Calculated properties

HSE06+D3(BJ) run on near-interface V_N–F complex for h-BN on single-layer MoS2, 1.8 Å into the h-BN from interface 1 (remark: one site in one model; includes a wider rearrangement of the stack; not checked against measurements) finished: passivation energy relative to molecular F2, EF at mid-gap of single-layer MoS2, negative when exothermic = -3.79 eV, passivation reaction energy (negative if exothermic) from HF, releasing 1/2 H2 (Fermi level at mid-gap of monolayer MoS2) = -0.89 eV